Computed values

## Nb2TiCrN4 (Imma)
DFT (PBEsol) results
ΔEf: -1.21 eV atom⁻¹